First-principles data

According to r²SCAN, In$_{5}$Ni$_{3}$Zn$_{2}$Li$_{5}$O$_{15}$ [Cm] has a net magnetic moment μ of 0.00 μ_B/atom.
According to r²SCAN+U, K$_{4}$Cu$_{3}$O$_{5}$B [P$\bar{4}$] has a net magnetic moment μ of 0.00 μ_B/atom.
At the r²SCAN level, InSbTeSe$_{2}$ [R3m] shows a net magnetic moment μ of 0.00 μ_B/atom.
According to HSEsol, TiLaSrN$_{3}$ [C2/c] has a net magnetic moment μ of 0.00 μ_B/atom.
At the r²SCAN+U level, spinel Fe$_{2}$ZnO$_{4}$ shows a net magnetic moment μ of 0.00 μ_B/atom.
At the r²SCAN level, Al$_{3}$Re$_{2}$Si [P4mm] shows a net magnetic moment μ of 0.11 μ_B/atom.
According to r²SCAN, TiLuN$_{2}$ [R$\bar{3}$m] has a net magnetic moment μ of 0.00 μ_B/atom.
According to r²SCAN, Ca2OBr2 [Pnma] has a net magnetic moment μ of 0.00 μ_B/atom.